First-principles data

With r²SCAN, we obtain for Sr$_2$Fe$_3$O$_6$Te [I4/mmm, tetragonal] a density of 3.98 g/cm³, an energy above competing phases of 8 meV/atom and a cohesive energy of 5.12 eV/atom.
With r2SCAN+U, we obtain for WMoI$_2$Br$_4$ [C2/m, monoclinic] a density of 4.94 g/cm³.
With r2SCAN+rVV10, we obtain for Ti5Sn2S12 [P2/m] (no spin) a density of 3.52 g/cm³ and a cohesive energy of 4.87 eV/atom.
Calculations on Co$_2$SiP [Pmn2$_1$, orthorhombic] with r²SCAN yield a density of 6.50 g/cm³, a cohesive energy of 4.88 eV/atom and a states at Fermi level of 0.18 per eV per atom.
Calculations on cesium silver palladium fluoride (CsAgPd$_2$F$_6$) [Pmn2$_1$, orthorhombic] with r²SCAN yield a density of 6.08 g/cm³, an energy above competing phases of 41 meV/atom and a cohesive energy of 3.40 eV/atom.
With PBEsol, we obtain for K$_6$Si$_2$O$_7$ [R$\bar{3}$, rhombohedral] a density of 2.49 g/cm³.
Calculations on ZnTiN2 [Pna21] with r²SCAN yield a density of 4.90 g/cm³ and a cohesive energy of 5.00 eV/atom.
With r²SCAN, we obtain for ZrZn3 [P63/mmc] a density of 7.45 g/cm³, an energy above competing phases of -16 meV/atom, a cohesive energy of 2.85 eV/atom and a states at Fermi level of 0.41 per eV per atom.
Calculations on Mg$_2$OsIr$_3$ intermetallic [P6$_3$/mmc, hexagonal] (no spin) with r²SCAN yield a density of 14.00 g/cm³, a cohesive energy of 5.71 eV/atom and a states at Fermi level of 0.83 per eV per atom.
Calculations on potassium nickel cobalt fluoride (KNiCoF$_6$) [P4mm, tetragonal] with r2SCAN+U yield a density of 3.68 g/cm³.
With r2SCAN+rVV10, we obtain for Tl$_2$SeO$_4$ [P$\bar{3}$m1, trigonal] a density of 7.21 g/cm³, an energy above competing phases of 7 meV/atom and a cohesive energy of 3.61 eV/atom. In experiments on Tl2SeO4 (orthorhombic, Pnma), the density is 6.875 g/cm³ (298 K).
Calculations on Co$_9$Pd intermetallic [Amm2, orthorhombic] with r²SCAN yield a density of 9.48 g/cm³, a cohesive energy of 4.62 eV/atom and a states at Fermi level of 0.774 per eV per atom.